Computed values

crystal & symmetry & system & method & remark & result \\
\hline
CsPd2As2 & #12 & - & r²SCAN & - & shear elastic modulus 14 GPa; E-modulus 37 GPa \\
Co3GaB & #221 & (210) surface plane & r²SCAN & - & workfunction 4.79 eV \\
Y3AlO6 & #62 & (121) surface plane & r²SCAN & - & γ_surf 1.25 J/m^2 \\
ordered In0.75Ga0.25N & #121 & - & HSE06+D3 & - & computed minimum direct energy gap 1.07 eV; computed band gap including spin-orbit coupling 1.06 eV; density 6.98 g/cm^3; energy relative to competing phases 41 meV per atom \\
CsCu6O8 & Pmmm & - & r²SCAN & - & computed VBM–CBM gap 0.00 eV \\
NdOsSi3 & #107 & - & r²SCAN & - & formation energy from the elements -0.65 eV/atom \\
La5Ag2Sb & I4/mcm & compare: mixture & PBEsol & - & V0 (PBEsol) 29.22 Å³/atom; E_f (PBEsol) -0.426 eV/atom; highest PBEsol on-site magnetic moment 0.00 μB \\
NaCo2PtGeO8 & C2/m & - & r²SCAN & the magnetic order is undecided & net spin moment 0.08 Bohr magnetons per atom \\